First-principles data

formula  symmetry  theory  remark  result
BiFe  P4/nmm, No. 129  r2SCAN+rVV10  -  maximum local magnetic moment 2.75 Bohr magnetons; μ0M 0.00 T; Fermi-level spin polarization magnitude 0.00 %; energy gain of the FM state over the most stable alternative spin configuration -13 meV per magnetic atom
In3C2F  Pm  DFT (r2SCAN)  -  calculated density 5.53 g/cc; E_coh per atom 4.48 eV/atom; total DOS at the Fermi energy 0.18 per eV per atom
(10-10) SnGaSb surface  P6_3mc, No. 186  r2SCAN+rVV10  -  surface energy 0.60 J m-2
(0001) RuFeNi2O6 surface  R3, No. 146  r2SCAN+U  -  surface energy 1.15 J m-2
RhSr2O5  Pnma, No. 62  DFT (r2SCAN)  -  calculated density 5.58 g/cc; energy relative to competing phases 8 meV per atom; E_coh per atom 4.84 eV/atom
CrHo2O2S4  P2_1/m, No. 11  r2SCAN+rVV10  -  calculated density 5.38 g/cc; energy relative to competing phases 62 meV per atom
Sr3MnAsF5  P4/nmm  r2SCAN+U  -  bulk modulus 65 GPa
MgB6H5  Imma, No. 74  DFT (r2SCAN)  -  bulk modulus 8 GPa
NiOs2O6  P42/mnm  hybrid DFT (HSE06)  -  calculated direct gap Eg^dir 0.88 eV
Li3CaCuS3  R3m  DFT (r2SCAN)  -  formation energy from the elements -1.50 eV/atom
RbN  P21/m  DFT (r2SCAN)  the magnetic order is undecided  total magnetic moment per atom 0.00 μB per atom
Cr4GaNaS8  F-43m, No. 216  a test of r2SCAN's magnetic order (no splitting calculated)  -  average altermagnetic spin splitting (HSE06) 0.000 eV
Ag2S2O5  Imm2, No. 44  r2SCAN+rVV10  -  calculated density 4.73 g/cc; energy relative to competing phases 171 meV per atom; E_coh per atom 3.79 eV/atom
WNb3C4  Pmmn, No. 59  DFT-PBEsol  -  formation energy from the elements -0.46 eV/atom
Cs4WS5  P21/m  a fit to the RPA's screening (on r2SCAN's bands)  -  screening parameter μ 1.13 Å⁻¹
β-mercuric chromate  -  G0W0 with the Bethe-Salpeter equation (from r2SCAN)  -  calculated optical band gap (G0W0-BSE) 2.48 eV; energy of the lowest-lying direct excitonic state at the G₀W₀+BSE level 2.48 eV; calculated binding energy of the exciton associated with the optical gap 0.50 eV
In2SrBaSe5  Pna2_1, No. 33  DFT (r2SCAN)  -  total magnetic moment per atom 0.00 μB per atom
V2AlO4  Imma, No. 74  r2SCAN+U  -  max. AM spin splitting 0.26 eV; average altermagnetic spin splitting 0.048 eV; altermagnetic (AM) stabilisation energy ΔE = min(E_non-AM) − min(EAM) 0.0 meV per magnetic atom
RuNiSr4O8  Cmmm, No. 65  DFT (r2SCAN)  -  bulk modulus 130 GPa
Cu7Pd6  P6_3/mmc, No. 194  DFT (r2SCAN)  -  total magnetic moment per atom 0.00 μB per atom
(10-12) MnAs2O6 surface  P-31m, No. 162  DFT (r2SCAN)  -  surface energy 0.88 J m-2
ZnGeSb2  R3m, No. 160  r2SCAN+rVV10  -  calculated density 5.61 g/cc; energy relative to competing phases 67 meV per atom; E_coh per atom 2.81 eV/atom; total DOS at the Fermi energy 0.19 per eV per atom
HfMoO4  P21/c  r2SCAN+U  the magnetic order is undecided  maximum local magnetic moment 1.20 Bohr magnetons; μ0M 0.32 T; energy gain of the FM state over the most stable alternative spin configuration -10 meV per magnetic atom
Mg5B4  Immm, No. 71  DFT (r2SCAN)  -  total magnetic moment per atom 0.00 μB per atom